[r2SCAN] CaZnF4 in P2/c: formation energy from the elements = -3.40 eV atom⁻¹
[HSE06] MgO4S in Cmcm, no. 63: formation energy from the elements = -2.03 eV atom⁻¹ [experimental value: formation enthalpy -1284.9 kJ/mol, or -2.2195 eV/atom (298 K)]
[r2SCAN] lithium gallium silicide (Li7GaSi2) in R3m, no. 160: formation energy from the elements = -0.23 eV atom⁻¹
[r2SCAN+rVV10] rubidium vanadium chloride (Rb2VCl4) in Cmcm, no. 63: formation energy from the elements = -2.08 eV atom⁻¹
[PBE] monoclinic FeNbO4 in P2/c, no. 13: formation energy from the elements = -2.04 eV atom⁻¹
[r2SCAN+U] Rh2O3(II)-type Ga2O3, NM calculation: formation energy from the elements = -2.10 eV atom⁻¹ [experimental value: Ga2O3 (C2/m): formation enthalpy -259.9 kcal/mol (298 K)]
[r2SCAN] InAlTeO6 in P2: formation energy from the elements = -1.91 eV atom⁻¹
[r2SCAN] AuGeLaPdSn in P4/nmm, no. 129: formation energy from the elements = -0.78 eV atom⁻¹